Compound & Symmetry & Case & Theory & Remark & Result & experimental value \\
\hline
tetragonal Hf-Zn-In compound Hf3Zn2In & P4/mmm & +1% [001] uniaxial strain, lateral dimensions fixed & PET-OMat-S (machine-learned potential) & - & lowest zone-centre optic mode frequency (negative when imaginary) 59.58 cm^-1 & - \\
TiCo4Ga & F-43m & on the lattice of LuCo4Ga & SevenNet-0 (machine-learned potential) & without LO-TO splitting & highest optical phonon frequency at Γ 322 cm^-1 & - \\
BAl3SbAs3 & P3m1 & - & DFT-r2SCAN & - & ΔE_f -0.2 eV atom⁻¹ & - \\
triclinic CuPbAsO4 & P-1 & - & r²SCAN+rVV10 & - & ΔE_f -1.3 eV atom⁻¹ & - \\
tetragonal Fe-Co-In compound FeCo2In4 & I4/mmm & - & PBEsol+SOC & doubtful & mean density of states in a window of roughly ±0.4 eV centred on E_F 0.765 states/eV per atom; maximum local spin moment 1.858 Bohr magnetons; largest absolute orbital contribution to an atom's magnetic moment 0.089 Bohr magnetons & - \\
scheelite-type LuVO4 & I41/a & - & DFT-PBEsol & - & ε(0) 17 & - \\
V2Pt3Zn & P4/mmm & -0.75% uniaxial strain along [001] & PBEsol+DMFT & - & highest long-lived on-site d-electron moment in the paramagnetic (PM) phase 0.401 Bohr magnetons; maximum equal-time d-shell moment 1.957 Bohr magnetons; ratio of the quasiparticle effective mass to the band mass 1.374 & - \\
orthorhombic Nb-Ga compound NbGa & Cmcm & -0.5% isotropic strain within the (010) plane & DFT-HSE06 & - & lowest zone-centre optic mode frequency (negative when imaginary) 88.69 cm^-1 & - \\
InGa3P2As2 & R3m & +3.38% shear strain between [0001] and [1-100] & r²SCAN+rVV10 & - & computed electronic band gap 0.5 eV & - \\
orthorhombic Al3NPAs & Imm2 & -3% isotropic strain within the (001) plane & DFT-PBEsol & - & strain energy 14.04 meV/atom; average of the two in-plane principal stresses (tension taken as positive) -4.434 GPa & - \\
rhombohedral ordered In0.2Al0.8As0.2Sb0.8 & R3m & -1.5% [11-20] uniaxial strain & DFT-HSE06 & - & computed electronic band gap 0.5 eV & - \\
monoclinic AlNbO4 (aluminum niobium oxide) & P2/c & - & DFT-r2SCAN & - & volumetric mass density 5.072 g/cc; mean nearest-neighbour distance 1.891 Å; lattice parameter along the a axis 4.542 Å; unit-cell parameter b 5.450 Å; lattice parameter c 4.867 Å; conventional-cell β 91.89 deg & - \\
tetragonal BaFeRhP2 (barium iron rhodium phosphide) & I-4m2 & - & PET-OMat-S (machine-learned potential) & without LO-TO splitting & highest optical phonon frequency at Γ 383 cm^-1 & - \\
orthorhombic Ba2PbF6 (barium lead fluoride) & Immm & +1.6% isotropic strain within the (010) plane & optB88-vdW & - & computed lowest direct bandgap 5.180 eV & - \\
PdIrGeSi & P4mm & - & DFT-PBEsol & - & ΔE_f -0.3 eV atom⁻¹ & - \\
tetragonal TiVGe (titanium vanadium germanide) & P4/nmm & - & DFT-PBEsol & without LO-TO splitting & highest optical phonon frequency at Γ 324 cm^-1 & - \\
TaNbP2 & Pmm2 & - & DFT-HSE06 & - & atomic volume 16 A^3/atom & - \\
tetragonal GaBP2 & P-4m2 & - & DFT-PBEsol & - & incompressibility 117 GPa & - \\
trigonal ordered Ti0.25Zr0.75S0.25Se1.75 & P3m1 & -0.5% isotropic strain within the (0001) plane & r²SCAN+D3(BJ) & - & atomic volume 24 A^3/atom & - \\
orthorhombic BaAgAuTe2 (barium silver gold telluride) & Cmme & - & DFT-r2SCAN & - & atomic volume 31 A^3/atom & - \\
InAl5As3P3 & P3m1 & - & DFT-HSE06 & - & m_e* 0.32 m_e & - \\
C6N4 & P21/c & at 1.5 GPa & HSE06+D3(BJ) & - & computed lowest direct bandgap 3.015 eV & - \\
hexagonal LuHBr2 & P6_3/mmc & - & DFT (LDA) & - & hole eff. mass (directional harmonic avg.) 0.927 m_e & - \\
trigonal HfTa4NbC6 (hafnium tantalum niobium carbide) & P3m1 & - & DFT-HSE06 & doubtful: it includes the strain energy of another functional's geometry & ΔE_f -0.8 eV atom⁻¹ & - \\
orthorhombic GaAlPBi & Pmm2 & - & sX-LDA & doubtful: the gap is so narrow that the bands may be crossed or inverted & computed lowest direct bandgap 0.022 eV & - \\
KMgTeI & P3m1 & - & PET-OMAD-S (machine-learned potential) & - & ΔE_f -1.1 eV atom⁻¹ & - \\
MoP4 & C2/m & - & DFT-r2SCAN & - & atomic volume 16 A^3/atom & - \\
tetragonal ordered In0.5Al0.5YN2 & I-4 & - & DFT (LDA) & - & ΔE_f -1.3 eV atom⁻¹ & - \\
tetragonal Ga2S3 (gallium sulfide) & I4_1md & - & DD-r²SCANH & - & computed lowest direct bandgap 4.493 eV & Ga2S3 (α, monoclinic, Cc): optical gap = 3.44 eV \\
MgLu2TiO6 & R-3 & - & DFT-HSE06 & - & atomic volume 11 A^3/atom & - \\
RhPt5 & Cmmm & -1.5% biaxial strain in the (010) plane & rMGGAC & - & mean density of states in a window of roughly ±0.2 eV centred on E_F 1.717 states/eV per atom & - \\
Ta2GeSi3 & Amm2 & - & HISS & - & mean density of states in a window of roughly ±0.2 eV centred on E_F 0.236 states/eV per atom & - \\